{"formula": "ZnSr₂SbP", "sg": "No. 11", "case": "P-site O (O_P), at the chemical potential limit most favorable to the defect", "xc": "r²SCAN+rVV10 with HSE06 band edges", "E_f(q = +1, E_F = E_VBM) [eV]": 0.91, "E_f(q = 0, E_F = E_VBM) [eV]": 1.53, "E_f(q = -1, E_F = E_VBM) [eV]": 2.36}